TlInThF₆ in P6̄ was studied in r2SCAN, where its r2SCAN starting-point direct band gap equals 2.87 eV. Within r2SCAN, Cs₂PoO₃ in P6₃ is found to have a r2SCAN starting-point direct band gap of 4.16 eV.